Simulation summary

When a dangling bond on a Ga atom back-bonded to two Sb and one O, near the interface between Al2O3 and GaSb(001) terminated by Ga (0.0 Å beneath interface 1 in GaSb, upper cation-terminated (001) GaSb–Al2O3 interface) is calculated with DFT-r2SCAN (remark: one site in one model; the same calculation in HSE06 failed its lab check on Si and SiC), the Fermi level position above the GaSb VBM where the stable charge state changes between +1 and -1 is 0.13 eV.
When the reaction Hf-O + HCl → Hf-Cl + H-O of one molecule with one Hf-O bond in HfSiO4 glass (one typical site with d(Hf–O) = 2.24 Å, CN(attacked Hf) = 6 O, CN(leaving O) = 1 Si + 2 Hf, angles at O = 104° and 127° to this bond) is calculated with r2SCAN+rVV10 (remark: this method missed its lab check on reaction energies; a learned potential made the glass; other bonds change too; the search is unsure in glasses with a metal; the molecule splits at another bond first; the attacked bond doesn't fully break), the Δ_rE relative to the infinitely separated molecule and glass, negative if exoergic is 0.42 eV.
When CN* on Ru/Si-terminated RuSi(110) (CsCl-type) (lateral cell area: 0.97 nm²) is calculated with rev-vdW-DF2 (remark: not checked against measurements; the surface itself rearranges; at best metastable in rev-vdW-DF2), the adlayer energy of formation normalized per adsorbate, 12.3 adsorbates per nm², reference gases CH4, NH3 and H2 is 3.33 eV.
We ran r2SCAN on HSE06 geometries on the C_Si-Au_Si associate in silicon (charge 0, spin 1/2, about Cs symmetry, nucleus: Si with 3 Si at 2.34 to 2.40 Å and 1 Au at 2.47 Å, 3.75 Å from the atom with the most spin, mean of 2 alike) (remark: the isotropic part lacks core polarization) and found that its ²⁹Si a_iso is -35.3 MHz and its ²⁹Si anisotropic hyperfine parameter b (with A∥ = a + 2b) is -6.96 MHz.
We ran r2SCAN+rVV10 on MoCl5 adsorbed on a full inhibitor layer of benzotriazole (bound by benzotriazole → C6H5N3*; 2.0 per nm²) on clean tungsten (110) surface (slab cell with a surface area of 1.48 nm²) and found that its shortest distance from the molecule's Cl to an inhibitor's H is 2.19 Å, its nearest-neighbour distance from the molecule's Cl to surface W is 2.60 Å, its shortest distance from the molecule's Mo to an inhibitor's N is 2.30 Å, its height of the precursor Mo atom above the topmost heavy atom of the undisturbed layer is 0.3 Å and its net Bader charge of the adsorbed molecule is -0.95 e.
When a Si_i center in quartz (silica) (P3221, trigonal) (spin state with total moment 0 μB for defect charge +2 and 1 μB for defect charge +1, metastable form of the defect at charge +1) is calculated with DFT-r2SCAN (remark: such values missed their lab check), the Franck–Condon relaxation energy in charge state +2 after a vertical transition from charge state +1 is 1.25 eV and the Franck–Condon relaxation energy in charge state +1 after a vertical transition from charge state +2 is 1.81 eV.
We ran DFT-HSE06 on Cl on O's site in a stack of monoclinic HfO2(010) between Pt(111) electrodes (2.1 Å from the electrode's outer plane at interface 1, at a site bonded to 2 Hf + 1 Pt, 9.4×10¹³ per cm²) (remark: one site in one model; run without spin; only its sign was checked against measurements) and found that its change in electron barrier height, ΔΦ_B,n (positive = higher EWF) is -0.26 eV.
When the gas-phase reaction [InCl2(OAc)]2 → 2 InCl2(OAc) is calculated with r2SCAN-D4//PBE0-D3(BJ) (remark: not checked against measurements), the enthalpy change of dissociation at 298 K is 101.6 kJ mol⁻¹.
We ran ωB97M-V//PBE0-D3(BJ) on the gas-phase reaction InH2(NMe2) → InH + HNMe2 (remark: not checked against measurements) and found that its 298 K reaction enthalpy is 25.0 kJ mol⁻¹, its Gibbs free energy change of the reaction at 298 K and 1 bar is -17 kJ mol⁻¹, its Gibbs free energy change of the reaction at 500 K and 1 bar is -45 kJ mol⁻¹ and its Gibbs free energy change of the reaction at 700 K and 1 bar is -71 kJ mol⁻¹.
When a free-standing ZrO2 slab (parent phase: polar orthorhombic Pca21, orientation: (001), cation layers: 3) (c-axis polarization, per 27 Å² cell: 1 extra OH⁻ on the positive side, 1 extra H⁺ on the negative side) is calculated with r2SCAN+rVV10 (remark: not checked against measurements), the Δd_1,2/d_bulk (cation layers counted from the positive-polarization face) is -3.2 % and the Δd_2,3/d_bulk (cation layers counted from the positive-polarization face) is -2.2 %.
When the reaction O-H* + Ru(tmm)(CO)3 → O-Ru(CO)3(tmm·H)* (Ru(tmm)(CO)3 = tricarbonyl(trimethylenemethane)ruthenium) on amorphous InGaZnO4 with 6.9 OH/nm² (slab cell with a surface area of 1.16 nm²) is calculated with optB88-vdW//r2SCAN+rVV10 (remark: not checked against measurements; one patch of a glass that a learned potential made; the slab has a lower form), the E(adsorbed products) − E(separated reactants) is -0.88 eV.
We ran HSE06 on r2SCAN geometries on an H atom (of a hydroxyl; nearest O at 0.994 and 1.72 Å; its O has Ga at 1.89 Å (which has 4 O), In at 2.17 Å (6 O)) at interstitial H (charge +1; as a hydroxyl; nearest metals Ga at 2.4 Å, In at 2.5 Å, Ga at 2.7 Å, Ga at 2.8 Å and In at 3.2 Å) in a-InGaZnO (In:Ga:Zn = 2:2:1) (remark: such values missed their lab check, which had only other elements; a learned potential made the glass) and found that its C_Q(²H) is 0.207 MHz and its EFG tensor asymmetry is 0.10.
We ran r2SCAN with semicore states on an O atom (bonded to 3 In and 1 Ga at 2.07 to 2.22 Å) in a-InGaZnO (In:Ga:Zn = 4:1:1) (pristine, quenched model 2) (remark: such values missed their lab check; a learned potential made the glass) and found that its ¹⁷O C_Q is -1.99 MHz.
When the band of the bend of NH bonded to two Si (the lower in wavenumber of 2 such; 2 modes per cell) at the reacting site before the step N-H* + MoF6 → N-MoF5* + HF on β-Si3N4(0001) functionalized with NH2 at 6.0/nm² and NH at 6.0/nm² (A_cell = 1.5 nm²) is calculated with r2SCAN+rVV10 (remark: such values missed their lab check in r2SCAN+rVV10), the intensity-weighted band center in the harmonic approximation is 777 cm^-1.
When water-induced Ge–H bond scission in the Ge(GeH3)(OH)2–H cluster model of Ge in aqueous media (+3 explicit H2O, pure H2O, associative) is calculated with ωB97M-V/C-PCM//B3LYP-D4 (remark: this method missed its lab check; in ωB97M-V/SMD it lies below a neighboring minimum, so is no barrier from that side), the first transition-state Gibbs energy referenced to infinitely separated reactants (germanium–oxygen bond formation and 2 hydrogen transfers, 25 °C) is 96.9 kJ mol⁻¹.
We ran LAK + Landauer transport on Al at the (20-21)[1-210] symmetric tilt grain boundary in hcp Ru (substituted for Ru, areal solute concentration 1.39 atoms/nm²) (remark: the same calculation in r2SCAN missed its lab check on pure metals' clean boundaries; may not be converged) and found that its segregation-induced change in GB specific resistance is 0.099 fΩ m², its RA product is 0.565 fΩ m², its average electron reflection coefficient is 46.0 % and its area-normalised Landauer conductance, G/A is 0.8133 ×10¹⁵ S/m².
We ran HSE06 on r2SCAN geometries on an O atom (neighbours Zn at 1.91 Å (which has 4 O), Zn at 1.97 Å (4 O), Ga at 2.00 Å (5 O), Zn at 2.35 Å (5 O); 2.4 Å from the defect) at interstitial H (charge 0; as H on metal; nearest metals Ga at 1.8 Å, Ga at 2.5 Å, Zn at 2.7 Å, Zn at 3.1 Å and Zn at 3.3 Å) in amorphous In-Ga-Zn oxide (In:Ga:Zn = 1:3:6) (remark: a learned potential made the glass; this form is never the stable one in HSE06) and found that its ¹⁷O a_iso is -14.6 MHz, its smallest-magnitude principal value of the ¹⁷O hyperfine tensor is 8.7 MHz, its intermediate-magnitude principal value of the ¹⁷O hyperfine tensor is 8.9 MHz and its largest-magnitude principal value of the ¹⁷O hyperfine tensor is -61.6 MHz.
We ran r2SCAN+rVV10//rev-vdW-DF2 on the reaction Al(CH3)F* → Al(CH3)* + F* on Al-terminated Al3Ti(110) (remark: this method puts whole depositions too far uphill) and found that its reaction energy with each species adsorbed separately is 0.47 eV.
We ran r2SCAN+rVV10 on the reaction MoCl5 → MoCl4* + Cl* at a full inhibitor layer of pivalic acid (bound by tBuCOOH → C5H9O* + O* + ½ H2; 2.6 per nm²) on clean molybdenum (110) surface (slab cell with a surface area of 1.54 nm²) (remark: not checked against measurements; other bonds change too; the inhibitors move aside, over an unknown barrier) and found that its E(adsorbed products) − E(separated reactants) is -2.37 eV.
We ran transition-state theory on rev-vdW-DF2//r2SCAN+rVV10 (no better than guessing on published processes) on the initial uptake of tetrakis(ethylmethylamido)hafnium with no inhibitor on W(110), with half a layer of O in threefold hollows (2×1) versus amorphous SiO2 with 4.1 OH per nm² (under 10 Pa of precursor) (remark: this method missed its lab check on sticking probabilities; first steps on ideal surfaces, not a film's selectivity; one patch of a glass that a learned potential made; the slab has a lower form; this approach missed its lab check on selectivity; uptake on O-covered W may be too high; uptake on SiO2 may be too high) and found that its log10 of the uptake rate on O-covered W over that on SiO2 (150 °C) is 0.0, its log10 of the uptake rate on O-covered W over that on SiO2 (250 °C) is 0.0 and its log10 of the uptake rate on O-covered W over that on SiO2 (350 °C) is 0.0.
When a neutral Ti atom interacting with a neutral Pt atom in vacuum (head-on approach along the lowest potential curve found, at the stated c.m. energy) is calculated with scalar-relativistic ωB97M-V (remark: not checked against measurements), the r_min(E = 300 eV) is 0.854 Å, the r_min(E = 1000 eV) is 0.637 Å and the r_min(E = 3000 eV) is 0.4545 Å.
We ran rev-vdW-DF2 on the loss of one F atom from adsorbed Al(CH3)2F to the Rh(211) surface, leaving Al(CH3)2* and F* (remark: this method puts whole depositions too far uphill) and found that its reaction energy with each species adsorbed separately is 0.70 eV.
We ran rev-vdW-DF2//r2SCAN+rVV10 on SiMe3Cl adsorbed on fluorinated bixbyite Y2O3(111), with 3.1 bridging F per nm² (adsorbed as the whole molecule, 0.52 per square nanometre) (remark: not checked against measurements; at best metastable, as a reacted form is lower in r2SCAN+rVV10) and found that its adsorption energy, negative when adsorption is favourable is -0.82 eV.
When the splitting of adsorbed CHCCH into adsorbed CHCC and one hydrogen adatom on the nitrogen-terminated (10-11) plane of epsilon-phase TaN is calculated with harmonic transition-state theory on RPBE//rev-vdW-DF2, the decadic logarithm of the forward rate coefficient in s⁻¹ at 200 °C is 6.1, the decadic logarithm of the forward rate coefficient in s⁻¹ at 300 °C is 7.5, the decadic logarithm of the forward rate coefficient in s⁻¹ at 400 °C is 8.5 and the log10(k_rev/s⁻¹) at 300 °C, per site at unit coverages is 3.9.